Calculated properties

Within r2SCAN, HfSe in P-6m2 is found to have a bulk modulus K of 136 GPa.
Ba4ZrO6 in R-3c was studied in r2SCAN, where its bulk modulus K equals 83 GPa.
Pd₂CuAl₄ in P4/mmm was studied in r2SCAN, where its bulk modulus K equals 138 GPa.
Within r2SCAN, Li₃DyPd₈Sn₄ in Pm-3m is found to have a bulk modulus K of 117 GPa.
ScMnPt₂ in Pmmm was studied in r2SCAN, where its bulk modulus K equals 158 GPa.
Within r2SCAN, Zr₅Se₄ in I4/m is found to have a bulk modulus K of 84 GPa.
Ba₅Mg₄Au₄ in I4/m was studied in r2SCAN, where its bulk modulus K equals 32 GPa.
Within r2SCAN+rVV10, hR24-WB3 in R-3m is found to have a bulk modulus K of 304 GPa.
Y₅Nb₂O₁₂ in C2/m was studied in r2SCAN, where its bulk modulus K equals 161 GPa.
CdZn4Te4S in I-4 was studied in r2SCAN, where its bulk modulus K equals 52 GPa.
SrNiSn₃ in I4mm was studied in r2SCAN, where its bulk modulus K equals 65 GPa.
Within r2SCAN, Zr₃AuN in Cmcm is found to have a bulk modulus K of 163 GPa.